Simulation summary

harmonic transition-state theory on RPBE//rev-vdW-DF2 gives the bond-breaking step NH<sub>3</sub>* → NH<sub>2</sub>* + H* on oxygen-precovered molybdenum (110), 10.7 O nm⁻² (1.12 nm² cell) (remark: the layer has a lower arrangement that the search missed; the barrier may be too high, as the path starts above the reactants' lowest state) a log10 k<sub>f</sub>(200 °C) in s⁻¹ of -0.9, a log10 k<sub>f</sub>(300 °C) in s⁻¹ of 1.4 and a log10 k<sub>f</sub>(400 °C) in s⁻¹ of 3.0.

harmonic transition-state theory on optB88-vdW//rev-vdW-DF2 predicts that the reaction Ru(tmm)(CO)3* + O* → Ru(CH2C(CH)CH2)(CO)3* + OH* on Ru(0001) precovered with 5.0 O per nm² (1.59 nm² cell, tmm: trimethylenemethane) (remark: the same calculation in rev-vdW-DF2 missed its lab check on clean surfaces' barriers; may be too fast, as any rise to the separated fragments isn't counted) has a log10 of the forward rate coefficient in s⁻¹ per surface site at 200 °C, for unit coverages of the reactants of -1.8, a log10 of the forward rate coefficient in s⁻¹ per surface site at 300 °C, for unit coverages of the reactants of 0.7 and a log10 of the forward rate coefficient in s⁻¹ per surface site at 400 °C, for unit coverages of the reactants of 2.5.

harmonic transition-state theory on rev-vdW-DF2 predicts that the reaction AlHF* → AlF* + H* on Ir(111) (remark: this method missed its lab check on barriers; a bond is so stretched that an adsorbate may be little more than its pieces; no saddle was found on the path) has a log10 k<sub>f</sub>(200 °C) in s⁻¹ of 12.0, a log10 k<sub>f</sub>(300 °C) in s⁻¹ of 12.3 and a log10 k<sub>f</sub>(400 °C) in s⁻¹ of 12.6.

harmonic transition-state theory on optB88-vdW//rev-vdW-DF2 gives the fragmentation of adsorbed Ta(C<sub>2</sub>H<sub>4</sub>)I<sub>4</sub> into TaI<sub>4</sub> and C<sub>2</sub>H<sub>4</sub> adspecies on Al-terminated Al<sub>3</sub>Ta(110) (remark: the same calculation in rev-vdW-DF2 missed its lab check on barriers) a log10 k<sub>f</sub>(200 °C) in s⁻¹ of 10.2, a log10 k<sub>f</sub>(300 °C) in s⁻¹ of 10.6, a log10 k<sub>f</sub>(400 °C) in s⁻¹ of 11.0 and a log10 k<sub>b</sub> (s⁻¹ per site, unit coverages) at 300 °C of 2.6.